According to HISS, the (110) surface of Rh4Co (I4/m) (12.5 Å film) (remark: doubtful) has a work function of 4.25 eV.